| compound | symmetry | case | theory | average volume per atom [Å3/atom] |
|---|---|---|---|---|
| CoMnV2O7 | C2 | under uniaxial strain of -3% in the [010] direction | MACE-MPA-0 (machine-learned potential) | 12.9 |
| HfZr2CN2 | C2 | C2 chemical order, 56% hetero-pairs | PET-OMAD-S (machine-learned potential) | 12.0 |